First-principles data

- trigonal AlSiCN in P3m1: derived from diffusion Monte Carlo on cohesion (with LDA's fixed nodes) and from the RPA on formation and cohesion (on r2SCAN's orbitals) amount by which the random phase approximation underestimates the cohesive energy 0.28 eV per atom
- (012) orthorhombic Sc2SbSe surface in Pmmn: r²SCAN work function Φ 3.07 eV
- rhombohedral Sn2Ca in R-3m: PBEsol ΔH_f -0.50 eV per atom
- monoclinic NbLaBaO5 in P2_1/c: r2SCAN+rVV10 atomic volume 14.2 Å3/atom
- Mn2RhO6 in P42/mnm: r²SCAN ρ 5.96 g/cm^3, formation energy with respect to competing phases 25 meV atom⁻¹, E_coh per atom 4.85 eV per atom
- orthorhombic RuLa2N3 in Immm: r²SCAN net spin moment 0.00 μB per atom
- tetragonal NiCo2Fe3 in P4/mmm: r²SCAN modulus of rigidity 71 GPa, E-modulus 189 GPa
- orthorhombic ZrSc2Y2P3 in Cmcm: r2SCAN+rVV10 computed bandgap energy 0.00 eV
- monoclinic IrBiO3 in P2_1/m: r2SCAN+rVV10 atomic volume 13.2 Å3/atom
- tetragonal FeMn2N2 in I4/mmm: r²SCAN site magnetic moment (max.) 3.38 μ_B, magnetic polarization J 0.00 T, modulus of the electron spin polarization P(E_F) 0.00 %, magnetic energy difference ΔE = E_other − E_FM (lowest-energy other order) -211 meV per magnetic atom
- monoclinic NiZn3S5 in Cm: r2SCAN+rVV10 ρ 4.17 g/cm^3, formation energy with respect to competing phases 57 meV atom⁻¹, E_coh per atom 3.56 eV per atom, DOS at E_F 0.05 per eV per atom
- monoclinic Cd3Mg2S5 in C2: r2SCAN+rVV10 net spin moment 0.00 μB per atom